DFT results

r2SCAN+rVV10 gives the reaction O-H* + SiMe2Cl2 → O-SiMe2Cl* + HCl (SiMe2Cl2 = dichlorodimethylsilane) on amorphous SiO2 with 4.1 OH per nm² (1.45 nm² cell) (remark: one patch of a glass that a learned potential made; the reference surface relaxed to a lower form; the slab has a lower form) a H-Cl distance at the transition state (a bond that the reaction forms) of 2.37 Å, a Si-O distance at the transition state (a bond that the reaction forms) of 2.00 Å, a O-H distance at the transition state (a bond that the reaction breaks) of 1.00 Å, a Si-Cl distance at the transition state (a bond that the reaction breaks) of 2.30 Å, a lower bound on the transition state's imaginary frequency of 48 cm-1 and a zero-point correction to the transition-state energy (relative to the separated reactants) of 0.03 eV.